According to r2SCAN+rVV10, rock-salt EuS has a 5d orbital population per Eu atom (occupied states) of 1.5, a 4f orbital population per Eu atom (occupied states) of 6.9, a Eu 4f-band center vs. EF (occupied states) of -0.33 eV, a 3p orbital population per S atom (occupied states) of 4.6 and a S 3p-band center vs. EF (occupied states) of -4.00 eV.
According to hybrid DFT (HSE06), monoclinic Bi3Se4Br (C2/m) has a calculated VBM–CBM gap of 1.57 eV.
According to DFT (r2SCAN), hexagonal Y6RhIn2 (P-62m) (remark: metallic, and in good metals electrons carry most of the heat) has a B/G ratio of 2.28, a longitudinal acoustic velocity of 4.01 km s⁻¹, a S-wave velocity VS of 2.11 km s⁻¹, an average speed of sound of 2.36 km s⁻¹, a Debye temperature of 231 K and an amorphous limit of the lattice thermal conductivity of 0.50 W/(m K).
At the DFT (r2SCAN) level, monoclinic Ni2ZnAs (P21/c) shows a 4p orbital population per As atom (occupied states) of 3.8 and an As 4p-band center vs. EF (occupied states) of -4.69 eV.